Computed values

Ir(CH2CHCH2)2* + O* -> Ir(CH2CHCH2)(CH2CHCH)* + OH* on Ir (111) was studied in harmonic transition-state theory on r2SCAN+rVV10//rev-vdW-DF2 (remark: the same calculation in rev-vdW-DF2 missed its lab check on barriers; the barrier may be far too high, as the path may not begin at the reactant's lowest pose), where its log10 of the forward rate constant in site⁻¹ s⁻¹ at 200 °C and unit coverages equals -1.6, its log10 of the forward rate constant in site⁻¹ s⁻¹ at 300 °C and unit coverages equals 1.0, its log10 of the forward rate constant in site⁻¹ s⁻¹ at 400 °C and unit coverages equals 2.9 and its log10 of the reverse reaction rate per site in s⁻¹ at unit coverages and 300 °C equals -0.6.
interstitial F in amorphous In-Ga-Zn oxide (In:Ga:Zn = 1:4:1) (at a site where it rests at charge -1 as a fluoride ion, with F bonded to Ga at 1.96 Å, Ga at 2.11 Å, Fermi level at the conduction band minimum, against ½F2) was studied in HISS (remark: a learned potential made the glass; not checked against measurements; one site in one model), where its defect formation energy E^f[X^q] for q = -1 equals -3.70 eV.